Calculated properties

According to DFT (PBE), InAlSb2 [Ima2] has an energy relative to the P-4m2 ordering of 3.924 meV atom⁻¹.